Calculated properties

Si3N4 on the polar planes of GaN, N atom (bonded to 2 Si at 1.65 to 1.66 Å with an angle of 142°; 3.3 Å from the defect's centre; 2.1 Å into the amorphous Si3N4 from the interface at the N face (000-1) of GaN) at an N vacancy (charge +1; 5.3 Å into the amorphous Si3N4 from the interface at the N face (000-1) of GaN) in a stack; HSE06 ΔSCF (remark: atoms' shifts narrowly missed their lab check; one small model of the interface; includes a wider rearrangement of the stack; atoms move off their sites; a bond of the stack has broken); change in the same atom's N 1s binding energy on introducing the defect -2.13 eV
tetragonal GeO2, zinc on the germanium site, charge +1, spin 3/2, about C2h symmetry, nucleus: O with 3 Ge at 1.89 to 1.90 Å, 2.62 Å from the atom with the most spin, mean of 4 alike; PBEsol on HSE06 geometries (remark: another electronic state than HSE06's; not a gapped ground state in this method); isotropic hyperfine interaction with the oxygen-17 nucleus -0.20 MHz; uniaxial hyperfine constant b of the oxygen-17 nucleus (A∥ = a + 2b) -2.16 MHz; e²qQ/h for ¹⁷O 6.98 MHz; spin density integrated over the atom's Voronoi cell 0.043 electrons
aqueous conversion of [Hf(C6H4O2)2(H2O)3] (pentagonal bipyramidal, singlet, ligand bound by 4 phenolic O) to [Hf(C6H4O2)(C6H5O2)(OH)(H2O)3] (pentagonal bipyramidal, singlet, ligand bound by 3 phenolic O, protonated at phenolic O), balanced by liquid water; ligand, in any protonation state: catecholate; ωB97M-V/SMD//B3LYP-D4 with 12 explicit outer waters and a learned potential's vibrations (remark: not checked against measurements; unsure by about 10 kJ/mol); standard Gibbs energy difference (products − reactants) at 25 °C 37.0 kJ/mol
ZnEt2 adsorbed on fluorinated rutile SnO2(110), with 4.7 terminal F and 4.7 bridging F per nm², intact molecule, surface coverage 0.78 nm^-2; r2SCAN+rVV10 (remark: the gap nearly closes, so it's sensitive to the cell and method; at best metastable, as a reacted form is lower in r2SCAN+rVV10); nonlocal dispersion contribution to the adsorption energy -0.36 eV
a-Ga2O3, Ga atom (bonded to 4 O; 3.85 Å from the defect) at interstitial H (charge -1; as a hydroxyl; nearest metals Ga at 2.4 Å, Ga at 2.5 Å, Ga at 2.7 Å, Ga at 3.3 Å and Ga at 3.3 Å); LAK on r2SCAN geometries (remark: such values missed their lab check; a learned potential made the glass; metals trap two of the electrons; includes a lasting rearrangement of the glass); NQCC C_Q for Ga-71 13.2 MHz
AlN(10-10) with one OH on each top Al and one H on each top N, after adsorption of 6.5 HCl per nm², in-plane supercell area: 0.93 nm2; r2SCAN+rVV10 (remark: a rebuilt layer, which a real surface needn't reach; from a provisional projection; the starting surface has a lower form); arithmetic mean of the Cl-Al ICOHP over added Cl atoms bonded to 1 Al -6.50 eV; average Cl–Al ICOBI of added Cl atoms coordinated to 1 Al 0.76
Si2N2O (Cmc21), fluorine-oxygen pair (F_{O}–O_{N}), charge +1, spin 1/2, about C1 symmetry, nucleus: N with 3 Si at 1.71 to 1.75 Å, 1.71 Å from the atom with the most spin; HSE06 (remark: this charge is never the stable one); principal component of A(¹⁴N) with the smallest absolute value 18.0 MHz; ¹⁴N HFC principal value Aii (second largest in magnitude) 18.2 MHz; A(¹⁴N) principal value (largest in magnitude) 26.5 MHz; core polarisation term of the ¹⁴N isotropic HFCC -2.26 MHz
hydroxylated m-HfO2(001) surface at a bridging OH coverage of 7.6 nm⁻², band of the O-H stretch of OH bonded to two Hf (4 modes per cell), slab model with a cell area of 1.1 nm²; PBEsol (remark: such values missed their lab check in r2SCAN+rVV10); intensity-weighted average harmonic wavenumber 3712 cm-1
gaseous Pt(CO)2(py), name: dicarbonyl(pyridine)platinum; B2GP-PLYP-D3(BJ)//ωB97X-D3(BJ) (remark: not checked against measurements); IE_v 8.12 eV; ionization energy (adiabatic) 7.17 eV; E(neutral) − E(anion) with both at the neutral equilibrium geometry 0.13 eV; adiabatic electron affinity (anion is a weakly bound complex of fragments) 0.55 eV; vertical electron detachment energy of the weakly bound anionic fragment complex 1.28 eV
gas-phase reaction PtHCl(CO)2 + H2 → PtH2(CO)2 + HCl; transition-state theory with Eckart tunneling on ωB97M-V//ωB97X-D3(BJ) (remark: this method missed its lab check on rates); log10 k at 100 °C (high-pressure limit, k in cm³ molecule⁻¹ s⁻¹) -30.1; log10 k at 200 °C (high-pressure limit, k in cm³ molecule⁻¹ s⁻¹) -26.3; log10 k at 300 °C (high-pressure limit, k in cm³ molecule⁻¹ s⁻¹) -23.8; log10 k at 400 °C (high-pressure limit, k in cm³ molecule⁻¹ s⁻¹) -22.0
adsorbed SiI2 on Si-terminated Mo3Si(110) carrying 5.9 pre-adsorbed O per nm², periodic surface cell of 1.35 square nanometres; rev-vdW-DF2 (remark: this method missed its lab check on clean surfaces; the layer rearranges into a higher form than its reference, and a lower one may exist; an adsorbed state may be short-lived); Ead (negative = bound) -2.33 eV; ΔΔE_ads vs. clean surface (positive = weaker binding) 0.63 eV
amorphous multicomponent oxide with In, Ga and Zn cations in a mole ratio of 1:3:6, O atom (bonded to 2 Ga and 1 Zn; 3.60 Å from the defect) at interstitial H (charge -1; as a hydroxyl; nearest metals Zn at 2.4 Å, In at 2.6 Å, Ga at 2.6 Å, Ga at 2.6 Å and Zn at 2.7 Å); r²SCAN (remark: not checked against measurements; a learned potential made the glass; metals trap two of the electrons, and in HSE06 such forms are almost never as stable as charge +1; without the cell's charged background, about 0.2 eV higher per unit of positive charge; with the core hole its sign may differ); initial-state O 1s core-level shift (CLS) from the mean O binding energy in the defect-free film -0.08 eV; O 1s binding energy shift in the initial-state approximation, relative to the same atom without the defect -0.15 eV